{"formula": "SnGe7Te8", "sg": "R3m", "xc": "HSE06", "calculated band gap [eV]": 0.6}
{"formula": "CuPt2Te6", "sg": "P-31m", "xc": "r2SCAN+D4", "calculated band gap [eV]": 0.0}
{"formula": "HfZr5C6", "sg": "C2/m", "case": "hydrogen interstitial (H_i)", "xc": "r²SCAN", "binding energy of one added H atom [eV]": -0.57, "volume that one added H atom takes up [Å³]": 2.6, "change of the cell's net moment with one H atom added [μB]": 0.00}
{"formula": "Mn6ZnGeN2", "sg": "P4/mmm", "case": "(001) slab", "xc": "r²SCAN", "adsorption energy of H by r2SCAN [eV]": -0.29, "adsorption energy of N by r2SCAN [eV]": -1.31, "adsorption energy of H less that of N by r2SCAN [eV]": 1.02}
{"formula": "CaCuF4", "sg": "I4/mcm", "xc": "r²SCAN", "elongation of the equilibrium shape": 1.06, "flatness of the equilibrium shape": 1, "share of the equilibrium shape on its main form of face [%]": 41, "mean surface energy of the equilibrium shape [J/m²]": 0.67, "formation energy of a 5 nm particle [eV per atom]": -2.994, "sphericity of the equilibrium shape": 0.94}
{"formula": "Ge3As2P", "sg": "C2/m", "xc": "r²SCAN", "formation energy [eV/atom]": 0.0}
{"formula": "La3Au4Al4", "sg": "Immm", "xc": "r²SCAN", "bulk modulus [GPa]": 88}
{"formula": "Ba3In2O6", "sg": "I4/mmm", "case": "(001) slab", "xc": "DD-RSH-CAM, as a correction to r2SCAN", "electron affinity by DD-RSH-CAM [eV]": 2.47, "ionisation energy by DD-RSH-CAM at the most stable face [eV]": 5.63}